Computed values

Formula, Symmetry, Theory, Result
rhombohedral KNaIn2Br6, "R3, no. 146", r²SCAN+rVV10, energy separation between the two highest valence bands 1.40 eV
monoclinic La3CS2, "C2/c, no. 15", DFT (r2SCAN), shortest La–C distance 2.58 angstrom; shortest La–S distance 2.93 angstrom